Simulation summary

We ran r2SCAN on La₃Si₂ [P4/mbm] and found that its E_form is -0.71 eV/atom.
When YPtCu₄ [F4̄3m] is calculated with LDA, the E_form is -0.41 eV/atom.
When BaNi₂PbSi [I4mm] is calculated with PBEsol (remark: doubtful: it includes the strain energy of another functional's geometry), the E_form is -0.31 eV/atom.
When Cs₂Se [P6₃/mmc] is calculated with PBE, the E_form is -1.01 eV/atom.
We ran SCAN on Ni₄N [P4̄3m] (remark: doubtful: it includes the strain energy of another functional's geometry) and found that its E_form is 0.23 eV/atom.
When Cd₄GeSiO₈ [P3m1] is calculated with SevenNet-l3i5 (machine-learned potential), the E_form is -1.54 eV/atom.
We ran LDA on In₅GaAl₂As₆Sb₂ [Pm] (remark: doubtful: it includes the strain energy of another functional's geometry) and found that its E_form is -0.21 eV/atom.
We ran MACE-MPA-0 (machine-learned potential) on WRuIrPt [Pmm2] and found that its E_form is -0.17 eV/atom.
When KGeI2Br [P4/mmm] is calculated with AM05, the E_form is -1.05 eV/atom.
We ran SevenNet-l3i5 (machine-learned potential) on HfGeO₄ [Pc] and found that its E_form is -2.54 eV/atom.
When Ta₂Si [I4/mcm] is calculated with PBEsol, the E_form is -0.60 eV/atom. In the lab, Ta2Si (I4/mcm) shows a formation enthalpy of -30.7 kcal/mol (298 K).
When Hg₂Mn₂N [Cmmm] is calculated with PBE, the E_form is 0.58 eV/atom.